When Ti₅La₄O₂S₁₂ [Amm2, No. 38] is calculated with r2SCAN meta-GGA, the average volume of lanthanum atoms by Bader partitioning is 19.8 Å^3, the average volume of titanium atoms by Bader partitioning is 9.5 Å^3, the average volume of oxygen atoms by Bader partitioning is 12.0 Å^3 and the average volume of sulfur atoms by Bader partitioning is 25.3 Å^3.
We ran r2SCAN meta-GGA on Rb3Tl3SnO8 [R-3m] and found that its average volume of rubidium atoms by Bader partitioning is 23.6 Å^3, its average volume of thallium atoms by Bader partitioning is 16.7 Å^3, its average volume of tin atoms by Bader partitioning is 10.6 Å^3 and its average volume of oxygen atoms by Bader partitioning is 15.0 Å^3.
When HfTaCr₄ intermetallic [F4̄3m, No. 216] is calculated with r2SCAN meta-GGA, the average volume of hafnium atoms by Bader partitioning is 13.3 Å^3, the average volume of tantalum atoms by Bader partitioning is 16.5 Å^3 and the average volume of chromium atoms by Bader partitioning is 13.7 Å^3.
We ran r2SCAN+rVV10 on Cu2Au2Se7 [P-1] and found that its average volume of copper atoms by Bader partitioning is 16.9 Å^3, its average volume of gold atoms by Bader partitioning is 24.7 Å^3 and its average volume of selenium atoms by Bader partitioning is 27.7 Å^3.
We ran r2SCAN+rVV10 on the potassium rhodium neptunium selenide KRhNpSe₃ [P2₁/m, No. 11] and found that its average volume of potassium atoms by Bader partitioning is 20.9 Å^3, its average volume of rhodium atoms by Bader partitioning is 19.1 Å^3, its average volume of neptunium atoms by Bader partitioning is 20.8 Å^3 and its average volume of selenium atoms by Bader partitioning is 33.4 Å^3.
We ran r2SCAN meta-GGA on Sc₂Ni₉Cu intermetallic [P4/mmm, No. 123] and found that its average volume of scandium atoms by Bader partitioning is 9.2 Å^3, its average volume of nickel atoms by Bader partitioning is 12.6 Å^3 and its average volume of copper atoms by Bader partitioning is 10.8 Å^3.
When the barium calcium lanthanum telluride BaCa₂LaTe₄ [P2/m, No. 10] is calculated with r2SCAN+rVV10, the average volume of barium atoms by Bader partitioning is 27.7 Å^3, the average volume of calcium atoms by Bader partitioning is 15.1 Å^3, the average volume of lanthanum atoms by Bader partitioning is 25.6 Å^3 and the average volume of tellurium atoms by Bader partitioning is 48.6 Å^3.
When TiFe₆Al₅ intermetallic [C2/m, No. 12] is calculated with r2SCAN meta-GGA, the average volume of titanium atoms by Bader partitioning is 9.3 Å^3, the average volume of iron atoms by Bader partitioning is 17.5 Å^3 and the average volume of aluminum atoms by Bader partitioning is 6.7 Å^3.
When the potassium protactinium neptunium nitride K₃Pa₂NpN₆ [C2/m, No. 12] is calculated with r2SCAN meta-GGA, the average volume of potassium atoms by Bader partitioning is 20.0 Å^3, the average volume of protactinium atoms by Bader partitioning is 17.7 Å^3, the average volume of neptunium atoms by Bader partitioning is 17.0 Å^3 and the average volume of nitrogen atoms by Bader partitioning is 16.6 Å^3.
When the palladium aluminum chromium oxide PdAlCrO₆ [P4₂nm, No. 102] is calculated with r2SCAN meta-GGA, the average volume of palladium atoms by Bader partitioning is 10.5 Å^3, the average volume of aluminum atoms by Bader partitioning is 3.1 Å^3, the average volume of chromium atoms by Bader partitioning is 6.4 Å^3 and the average volume of oxygen atoms by Bader partitioning is 11.0 Å^3.
We ran r2SCAN meta-GGA on PtIn intermetallic [P6₃/mmc, No. 194] and found that its average volume of platinum atoms by Bader partitioning is 23.2 Å^3 and its average volume of indium atoms by Bader partitioning is 17.4 Å^3.
When the thallium samarium holmium telluride Tl₃Sm₂HoTe₆ [C2/m, No. 12] is calculated with r2SCAN+rVV10, the average volume of thallium atoms by Bader partitioning is 31.9 Å^3, the average volume of samarium atoms by Bader partitioning is 20.1 Å^3, the average volume of holmium atoms by Bader partitioning is 17.6 Å^3 and the average volume of tellurium atoms by Bader partitioning is 43.6 Å^3.
When ScHfRh₂ intermetallic [Fm3̄m, No. 225] is calculated with r2SCAN meta-GGA, the average volume of scandium atoms by Bader partitioning is 10.0 Å^3, the average volume of hafnium atoms by Bader partitioning is 13.5 Å^3 and the average volume of rhodium atoms by Bader partitioning is 22.1 Å^3.
We ran r2SCAN meta-GGA on Pt₉Cu₂In intermetallic [P4/mmm, No. 123] and found that its average volume of platinum atoms by Bader partitioning is 16.4 Å^3, its average volume of copper atoms by Bader partitioning is 10.0 Å^3 and its average volume of indium atoms by Bader partitioning is 12.4 Å^3.
We ran r2SCAN meta-GGA on In3Ga12Sn [P4/mmm] and found that its average volume of indium atoms by Bader partitioning is 22.6 Å^3, its average volume of gallium atoms by Bader partitioning is 19.7 Å^3 and its average volume of tin atoms by Bader partitioning is 23.3 Å^3.
When (H₃O)K₂UO₂(C₂O₄)₂(HSeO₃)·H₂O [P1̄, No. 2] is calculated with r2SCAN+U, the average volume of potassium atoms by Bader partitioning is 20.4 Å^3, the average volume of uranium atoms by Bader partitioning is 14.5 Å^3, the average volume of hydrogen atoms by Bader partitioning is 1.5 Å^3, the average volume of carbon atoms by Bader partitioning is 5.2 Å^3, the average volume of oxygen atoms by Bader partitioning is 17.9 Å^3 and the average volume of selenium atoms by Bader partitioning is 17.6 Å^3.
When Y2CrRuO7 [Imma] is calculated with r2SCAN+U, the average volume of yttrium atoms by Bader partitioning is 12.1 Å^3, the average volume of chromium atoms by Bader partitioning is 7.7 Å^3, the average volume of ruthenium atoms by Bader partitioning is 10.1 Å^3 and the average volume of oxygen atoms by Bader partitioning is 12.3 Å^3.
When the strontium copper zinc germanide Sr₂CuZn₄Ge₃ [P4̄m2, No. 115] is calculated with r2SCAN meta-GGA, the average volume of strontium atoms by Bader partitioning is 18.6 Å^3, the average volume of copper atoms by Bader partitioning is 17.9 Å^3, the average volume of zinc atoms by Bader partitioning is 16.8 Å^3 and the average volume of germanium atoms by Bader partitioning is 24.3 Å^3.
When the barium gallium fluoride BaGaF₆ [R3̄m, No. 166] is calculated with r2SCAN meta-GGA, the average volume of barium atoms by Bader partitioning is 22.6 Å^3, the average volume of gallium atoms by Bader partitioning is 6.4 Å^3 and the average volume of fluorine atoms by Bader partitioning is 14.0 Å^3.
When the strontium nickel germanide SrNi₅Ge₂ [Immm, No. 71] is calculated with r2SCAN meta-GGA, the average volume of strontium atoms by Bader partitioning is 16.6 Å^3, the average volume of nickel atoms by Bader partitioning is 13.8 Å^3 and the average volume of germanium atoms by Bader partitioning is 15.5 Å^3.
We ran r2SCAN meta-GGA on the francium lithium cadmium oxide FrLiCdO₂ [C2/m, No. 12] and found that its average volume of francium atoms by Bader partitioning is 35.9 Å^3, its average volume of lithium atoms by Bader partitioning is 3.2 Å^3, its average volume of cadmium atoms by Bader partitioning is 17.9 Å^3 and its average volume of oxygen atoms by Bader partitioning is 16.8 Å^3.
We ran r2SCAN meta-GGA on FePdAu2 [P4/mmm] and found that its average volume of iron atoms by Bader partitioning is 10.9 Å^3, its average volume of palladium atoms by Bader partitioning is 15.3 Å^3 and its average volume of gold atoms by Bader partitioning is 18.1 Å^3.
When GaHf₄PN₂ [P6̄m2, No. 187] is calculated with r2SCAN meta-GGA, the average volume of hafnium atoms by Bader partitioning is 13.1 Å^3, the average volume of gallium atoms by Bader partitioning is 23.1 Å^3, the average volume of phosphorus atoms by Bader partitioning is 20.0 Å^3 and the average volume of nitrogen atoms by Bader partitioning is 12.3 Å^3.
We ran r2SCAN meta-GGA on Ti₅Ta₂Al₂ intermetallic [C2/m, No. 12] and found that its average volume of titanium atoms by Bader partitioning is 13.3 Å^3, its average volume of tantalum atoms by Bader partitioning is 24.0 Å^3 and its average volume of aluminum atoms by Bader partitioning is 19.4 Å^3.
We ran r2SCAN meta-GGA on Na3NpO4(OH)2 [Fdd2] and found that its average volume of sodium atoms by Bader partitioning is 8.9 Å^3, its average volume of neptunium atoms by Bader partitioning is 13.6 Å^3, its average volume of oxygen atoms by Bader partitioning is 17.8 Å^3 and its average volume of hydrogen atoms by Bader partitioning is 2.4 Å^3.
When the titanium tungsten carbide Ti₂WC₃ [C2/m, No. 12] is calculated with r2SCAN meta-GGA, the average volume of titanium atoms by Bader partitioning is 7.7 Å^3, the average volume of tungsten atoms by Bader partitioning is 11.1 Å^3 and the average volume of carbon atoms by Bader partitioning is 11.4 Å^3.
When Sc₂CoPd intermetallic [Fm3̄m, No. 225] is calculated with r2SCAN meta-GGA, the average volume of scandium atoms by Bader partitioning is 10.8 Å^3, the average volume of cobalt atoms by Bader partitioning is 20.6 Å^3 and the average volume of palladium atoms by Bader partitioning is 25.5 Å^3.
We ran r2SCAN meta-GGA on Ni₂Cu₂Ga intermetallic [C2/m, No. 12] and found that its average volume of nickel atoms by Bader partitioning is 11.5 Å^3, its average volume of copper atoms by Bader partitioning is 11.2 Å^3 and its average volume of gallium atoms by Bader partitioning is 11.7 Å^3.
When RhIrZn4Ge2 [P-6m2] is calculated with r2SCAN meta-GGA, the average volume of rhodium atoms by Bader partitioning is 18.1 Å^3, the average volume of iridium atoms by Bader partitioning is 20.8 Å^3, the average volume of zinc atoms by Bader partitioning is 13.0 Å^3 and the average volume of germanium atoms by Bader partitioning is 15.7 Å^3.
When Cs2BaPb2S4 [C2/m] is calculated with r2SCAN+rVV10, the average volume of cesium atoms by Bader partitioning is 38.6 Å^3, the average volume of barium atoms by Bader partitioning is 26.6 Å^3, the average volume of lead atoms by Bader partitioning is 28.4 Å^3 and the average volume of sulfur atoms by Bader partitioning is 36.8 Å^3.
We ran r2SCAN meta-GGA on FeGe₄P₄ [P1, No. 1] and found that its average volume of iron atoms by Bader partitioning is 11.6 Å^3, its average volume of germanium atoms by Bader partitioning is 16.1 Å^3 and its average volume of phosphorus atoms by Bader partitioning is 20.0 Å^3.
We ran r2SCAN meta-GGA on Zr₇As₂P₂ [Imm2, No. 44] and found that its average volume of zirconium atoms by Bader partitioning is 17.1 Å^3, its average volume of arsenic atoms by Bader partitioning is 24.9 Å^3 and its average volume of phosphorus atoms by Bader partitioning is 22.7 Å^3.